Computed values

crystal & symmetry & functional & remark & formation energy per atom [eV atom⁻¹] & measured \\
\hline
LaBi$_4$AgS$_8$ & R3m, #160 & HSE & - & -0.68 & - \\
Ba$_2$CaSeO$_6$ & Fm$\bar{3}$m, #225 & DFT-LDA & - & -2.63 & - \\
NbZn$_6$Sn & P4/mmm, #123 & rMS-RPBEl & doubtful: it includes the strain energy of another functional's geometry & 0.03 & - \\
Zr2Si & I4/mcm & r²SCAN & - & -0.84 & formation enthalpy = -50 kcal/mol (CuAl2 type, 298 K) \\
YTiSe & P4/nmm, #129 & r²SCAN & - & -1.21 & - \\
HfNi4Cu & F-43m & optB86b-vdW & - & -0.39 & - \\
Co$_8$RhPt & P4/m, #83 & HSE & - & -0.28 & - \\
LiSeAsS & Pm, #6 & rev-vdW-DF2 & - & -0.68 & - \\
WRuNi2 & I4/mmm & DFT-LDA & - & -0.04 & - \\
LiRhSe2 & R-3m & GGA-PBEsol & - & -0.68 & - \\
BaRhAg$_2$ & R$\bar{3}$m, #166 & GGA-PBEsol & - & 0.01 & - \\
BeZn$_3$S$_3$Se & R3m, #160 & SOGGA & - & -0.77 & - \\
As$_3$AlN$_3$P & P3m1, #156 & SOGGA & - & 0.20 & - \\
CsKSe & F$\bar{4}$3m, #216 & MACE-MPA-0+D3(BJ) (machine-learned potential) & - & -1.11 & - \\
Ga$_2$AlP$_2$N & Imm2, #44 & r²SCAN & - & -0.61 & - \\
CuNi$_4$Zn$_5$ & P4/mmm, #123 & HSE & doubtful: it includes the strain energy of another functional's geometry & -0.22 & - \\